Within rev-vdW-DF2, Al(CH3CH(CH2)CH3)I(ads) → Al(CH3CH(CH2)CH3)(ads) + I(ads) on γ-TiAl(110) (Al termination) (remark: this method missed its lab check) is found to have a transition-state energy relative to the adsorbed reactant of 0.04 eV. Within r2SCAN+rVV10//rev-vdW-DF2, the reaction Ru(acac)2(CO)2* → Ru(acac)2(CO)* + CO* on Al-terminated RuAl(100) precovered with 1.9 acac per nm² (1.61 nm² cell, acac: acetylacetonate) (remark: the same calculation in rev-vdW-DF2 missed its lab check on clean surfaces' barriers; the barrier may be too high, as the path starts above the reactants' lowest state; the saddle has no imaginary mode on a rigid slab) is found to have a transition-state energy relative to the adsorbed reactant of 1.50 eV. MoN(PF3)2* dissociation to Mo(PF3)2* and N* on β-Mo2N(001) (Mo/N termination) was studied in RPBE//rev-vdW-DF2, where its transition-state energy relative to the adsorbed reactant equals 0.64 eV. Within RPBE//rev-vdW-DF2, the MoSi2(110) surface step SiH2I(a) → SiHI(a) + H(a) (tetragonal phase, Mo/Si-terminated) is found to have a transition-state energy relative to the adsorbed reactant of 0.32 eV. the dissociation of adsorbed Si3H8 into adsorbed SiH3SiH2SiH2 and H on the Si-terminated (111) surface of C54-phase TiSi2 with 8.8 preadsorbed Si atoms per nm² (cell cross-section 1.36 nm^2) was studied in rev-vdW-DF2 (remark: this method missed its lab check on clean surfaces' barriers), where its transition-state energy relative to the adsorbed reactant equals 0.82 eV, its reverse reaction barrier with respect to separately adsorbed products equals 1.43 eV and its E_TS relative to the gas-phase reactant equals 0.31 eV. the formation of CH3C(O)CHC(CH2)O* and H* from acac* on the Mo(111) slab (acac: acetylacetonate) was studied in rev-vdW-DF2 (remark: this method missed its lab check), where its transition-state energy relative to the adsorbed reactant equals 0.37 eV. Within r2SCAN+rVV10//rev-vdW-DF2, breakdown of CHCHCHCHCHCHCHC already adsorbed on Al-terminated θ-CuAl2(001) into co-products CHCHCHCH* and CHCHCHC* (remark: the same calculation in rev-vdW-DF2 missed its lab check) is found to have a transition-state energy relative to the adsorbed reactant of 1.53 eV. Within rev-vdW-DF2, the surface dissociation step CHOH* + * → COH* + H* on Si/Ti-terminated Ti5Si3(0001) (remark: this method missed its lab check; the program warned about an electronic state; the saddle is mainly another motion than the bond's breaking) is found to have a transition-state energy relative to the adsorbed reactant of 0.85 eV. Within RPBE//rev-vdW-DF2, the reaction CCC* → C2* + C* on Si-terminated Mo3Si(110) is found to have a transition-state energy relative to the adsorbed reactant of 1.08 eV. CHCHC(ads) → CHC(ads) + CH(ads) on Rh(111) was studied in RPBE//rev-vdW-DF2, where its transition-state energy relative to the adsorbed reactant equals 1.18 eV. Within RPBE//rev-vdW-DF2, SiF3CH3(ads) → SiF2CH3(ads) + F(ads) on Si-terminated CoSi2(111) (remark: the reactant is unbound in this method, so this means little) is found to have a transition-state energy relative to the adsorbed reactant of 1.42 eV. the reaction Pt(CH3)2(CO)2* → Pt(CH2)(CH3)(CO)2* + H* on Si-terminated PtSi(011) (axes b < a < c) was studied in rev-vdW-DF2 (remark: this method missed its lab check; the barrier may be too low, as DFT didn't follow the whole path; it probably has a faster way to split), where its transition-state energy relative to the adsorbed reactant equals 0.66 eV and its E_TS relative to the gas-phase reactant equals -0.69 eV.